First-principles data

crystal, system, functional, outward z-displacement of N at time 55.15 fs [Å], outward z-displacement of N at time 74.76 fs [Å], outward z-displacement of N at time 97.22 fs [Å]
uncovered GaN(10-10) substrate, "recoil ejection of N from the surface, kick along the outward normal to the N atom, which has 4 N-Ga bonds to the surface and lies 0.91 Å below the highest atom, 0.99 nm² cell at 0 K, one trajectory after a recoil of 9.16 eV", r2SCAN molecular dynamics, 3.51, 4.04, 4.53